{"compound": "Sn4CuNiSr2", "space_group": "Amm2", "method": "r2SCAN meta-GGA", "states at the Fermi level per eV per atom of its element (Sr 4d)": 0.33, "states at the Fermi level per eV per atom of its element (Ni 3d)": 0.48, "states at the Fermi level per eV per atom of its element (Cu 3d)": 0.14, "states at the Fermi level per eV per atom of its element (Sn 5s)": 0.048, "states at the Fermi level per eV per atom of its element (Sn 5p)": 0.36}